## monoclinic O8Pd3Sn (C2/m, monoclinic)
r²SCAN results
rigidity modulus: 25 GPa
modulus of elasticity in tension: 65 GPa

## tetragonal Ge7Ti9 (I-42m, tetragonal)
r²SCAN results
rigidity modulus: 58 GPa
modulus of elasticity in tension: 154 GPa

## cubic HfPd6Sc (Fm-3m, cubic)
r²SCAN results
rigidity modulus: 84 GPa
modulus of elasticity in tension: 219 GPa

## LuCuZn2Te4 (R3m)
r2SCAN+rVV10 results
rigidity modulus: 25 GPa
modulus of elasticity in tension: 66 GPa

## LiFeF4 (P21/c)
r2SCAN+U results
rigidity modulus: 37 GPa
modulus of elasticity in tension: 93 GPa

## trigonal Bi2S5SnSr (P3m1, trigonal)
r²SCAN results
rigidity modulus: 17 GPa
modulus of elasticity in tension: 43 GPa

## orthorhombic BeS3Si (C222, orthorhombic)
r2SCAN+rVV10 results
rigidity modulus: 47 GPa
modulus of elasticity in tension: 114 GPa

## Bi2MnTe4 (R-3m)
r2SCAN+rVV10 results
rigidity modulus: 19 GPa
modulus of elasticity in tension: 47 GPa

## orthorhombic sodium ditungstate (Na2W2O7) (Cmc21, orthorhombic)
r²SCAN results
rigidity modulus: 48 GPa
modulus of elasticity in tension: 122 GPa

## monoclinic S2Sb (C2/m, monoclinic)
r2SCAN+rVV10 results
rigidity modulus: 17 GPa
modulus of elasticity in tension: 42 GPa

## monoclinic Ba8Pd3Pt2 (C2/m, monoclinic)
r²SCAN results
rigidity modulus: 9 GPa
modulus of elasticity in tension: 23 GPa

## tetragonal Ca4NiO3 (P4mm, tetragonal)
DFT-LDA results
rigidity modulus: 58 GPa
modulus of elasticity in tension: 147 GPa

## triclinic Li3Se4 (P1, triclinic)
r2SCAN+rVV10 results
rigidity modulus: 10 GPa
modulus of elasticity in tension: 27 GPa

## cubic Mo2O4Zn (Fd-3m, cubic)
r2SCAN+U results
rigidity modulus: 42 GPa
modulus of elasticity in tension: 116 GPa

## monoclinic O4Pt2W (C2/c, monoclinic)
r²SCAN results
rigidity modulus: 67 GPa
modulus of elasticity in tension: 173 GPa

## trigonal Al4CaGe4MgZn4 (P-3m1, trigonal)
r²SCAN results
rigidity modulus: 40 GPa
modulus of elasticity in tension: 99 GPa

## monoclinic O9Ta2Ti2 (C2/m, monoclinic)
r²SCAN results
rigidity modulus: 41.9 GPa
modulus of elasticity in tension: 113 GPa

## tetragonal CaCl6Cs2Sn (P4, tetragonal)
r2SCAN+rVV10 results
rigidity modulus: 10 GPa
modulus of elasticity in tension: 25 GPa

## rhombohedral Al7P7Si2 (R3m, rhombohedral)
r²SCAN results
rigidity modulus: 52 GPa
modulus of elasticity in tension: 131 GPa

## CaBi2O4 (P-1)
r²SCAN results
rigidity modulus: 15 GPa
modulus of elasticity in tension: 38 GPa

## orthorhombic InNb5SnTa (Pmm2, orthorhombic)
r²SCAN results
rigidity modulus: 31 GPa
modulus of elasticity in tension: 88 GPa

## orthorhombic CaS4Ta2 (Pnnm, orthorhombic)
r²SCAN results
rigidity modulus: 55 GPa
modulus of elasticity in tension: 136 GPa

## trigonal La3Sb5Sc3Te (P3m1, trigonal)
r²SCAN results
rigidity modulus: 34 GPa
modulus of elasticity in tension: 87 GPa

## monoclinic Cu2HgSeSiTe3 (Cm, monoclinic)
r2SCAN+rVV10 results
rigidity modulus: 24 GPa
modulus of elasticity in tension: 63 GPa

## trigonal B4N3TaTi4 (P-3m1, trigonal)
GGA-PBEsol results
rigidity modulus: 216 GPa
modulus of elasticity in tension: 521 GPa

## trigonal BiIr3S6 (P-31c, trigonal)
r²SCAN results
rigidity modulus: 39 GPa
modulus of elasticity in tension: 100 GPa

## trigonal Hf3Nd3O14PbSb (P3121, trigonal)
r²SCAN results
rigidity modulus: 91 GPa
modulus of elasticity in tension: 233 GPa

## cubic Ir6O19Sr4 (I23, cubic)
r²SCAN results
rigidity modulus: 37 GPa
modulus of elasticity in tension: 100 GPa

## orthorhombic terbium metaborate (TbB3O6) (Pca21, orthorhombic)
r²SCAN results
rigidity modulus: 108 GPa
modulus of elasticity in tension: 262 GPa

## Ca8Cr3RhV4O24 (P-1)
r2SCAN+U results
rigidity modulus: 102 GPa
modulus of elasticity in tension: 260 GPa

## triclinic AgAs2AuTe2 (P-1, triclinic)
r2SCAN+rVV10 results
rigidity modulus: 20 GPa
modulus of elasticity in tension: 50 GPa

## tetragonal CuGaHg2Te4 (I-42m, tetragonal)
r2SCAN+rVV10 results
rigidity modulus: 18 GPa
modulus of elasticity in tension: 49 GPa